{"compound": "Ti3CN2", "space_group": "P4/nmm", "system": "(100) surface, 7.5 Å film", "method": "HSE12s", "calculated VBM–CBM gap [eV]": 0.00}
{"compound": "ScSeS(100) surface", "space_group": "P21, no. 4", "system": "slab thickness = 14.7 Å", "method": "HSE06", "remark": "doubtful: the cells may differ in a second way, such as a distortion that only some of them made, so their differences needn't come from the stated change", "calculated VBM–CBM gap [eV]": 1.39}
{"compound": "Au5MgCa", "space_group": "I-4m2, no. 119", "method": "HSE12s", "calculated VBM–CBM gap [eV]": 0.00}
{"compound": "ordered NiGa0.8Al0.2(110) surface", "space_group": "P4/mmm, no. 123", "system": "slab thickness = 6.1 Å", "method": "HSE06", "calculated VBM–CBM gap [eV]": 0.00}
{"compound": "LuKO2(11-20) surface", "space_group": "P63/mmc, no. 194", "system": "slab thickness = 6.7 Å", "method": "HISS+SOC", "calculated VBM–CBM gap [eV]": 3.69}
{"compound": "CuSr2O2ClBr", "space_group": "I4mm, no. 107", "method": "PBEsol+DMFT", "calculated VBM–CBM gap [eV]": 1.33}
{"compound": "Ni2Co3Ir(11-20) surface", "space_group": "P3m1, no. 156", "system": "slab thickness = 5.1 Å", "method": "HISS", "calculated VBM–CBM gap [eV]": 0.00}
{"compound": "Al2Co2Ti", "space_group": "R3m, no. 160", "method": "BLYP", "calculated VBM–CBM gap [eV]": 0.00}
{"compound": "Zn2MgS3", "space_group": "Cmc21, no. 36", "method": "PBEsol+U", "calculated VBM–CBM gap [eV]": 2.68}
{"compound": "Pt5Ru(110) surface", "space_group": "P4/mmm, no. 123", "system": "slab thickness = 3.9 Å", "method": "r2SCAN", "calculated VBM–CBM gap [eV]": 0.00}
{"compound": "Co2CaBP", "space_group": "I4mm, no. 107", "method": "v2-sregTM", "calculated VBM–CBM gap [eV]": 0.00}
{"compound": "MoTa8(110) surface", "space_group": "I4/mmm, no. 139", "system": "slab thickness = 13.9 Å", "method": "r2SCAN", "calculated VBM–CBM gap [eV]": 0.00}
{"compound": "BiSr2KO5", "space_group": "Immm, no. 71", "method": "GW (G₀W₀@HSE06)", "calculated VBM–CBM gap [eV]": 3.82}
{"compound": "Al2Ag5(110) surface", "space_group": "I4/mmm, no. 139", "system": "slab thickness = 4.3 Å", "method": "HSE06", "calculated VBM–CBM gap [eV]": 0.00}
{"compound": "ordered Ge0.8Si0.2(101) surface", "space_group": "I41/amd, no. 141", "system": "11.8-Å-thick slab passivated with hydrogen", "method": "HISS", "calculated VBM–CBM gap [eV]": 1.81, "measured": "bulk Ge0.8Si0.2 (alloy, Fd-3m): band gap 0.86 eV (single crystal)"}
{"compound": "Rh5Sn", "space_group": "Cmmm", "system": "(010) surface, 17.4 Å film", "method": "HSE06", "calculated VBM–CBM gap [eV]": 0.00}
{"compound": "Mo2TiS6", "space_group": "Cm, no. 8", "method": "HISS", "remark": "doubtful", "calculated VBM–CBM gap [eV]": 0.57}
{"compound": "In3GaAlSb5", "space_group": "Imm2", "system": "(100) surface, 4.5 Å film", "method": "r2SCAN", "calculated VBM–CBM gap [eV]": 1.15}
{"compound": "BaSr2Au3In9", "space_group": "Fmm2", "method": "HSE06", "calculated VBM–CBM gap [eV]": 0.00}
{"compound": "SnInCu2(100) surface", "space_group": "Pmmn, no. 59", "system": "slab thickness = 8.1 Å", "method": "HSE06", "calculated VBM–CBM gap [eV]": 0.00}
{"compound": "AuLiC2", "space_group": "P-6m2, no. 187", "method": "HISS+SOC", "calculated VBM–CBM gap [eV]": 2.36}
{"compound": "Pd3Se", "space_group": "Cmcm", "method": "HISS", "calculated VBM–CBM gap [eV]": 0.00}
{"compound": "In5YLa4(110) surface", "space_group": "P4/mmm, no. 123", "system": "slab thickness = 5.4 Å", "method": "r2SCAN+D3(BJ)+SOC", "calculated VBM–CBM gap [eV]": 0.00}
{"compound": "Cu2I3(010) surface", "space_group": "Cc, no. 9", "system": "slab thickness = 6.1 Å", "method": "r2SCAN", "calculated VBM–CBM gap [eV]": 0.00}